First-principles data

We ran r2SCAN+rVV10 on perovskite (CaTiO₃)_8 containing 2 Ca-site Na and 2 Ti-site Nb (one quasi-random cell, stress-free) (remark: not checked against measurements; the perovskite cell's tilts and polarity may come from its cation order) and found that its ΔE vs. 0.75 CaTiO₃ (perovskite) + 0.25 NaNbO₃ (perovskite) is 33.3 meV per formula unit.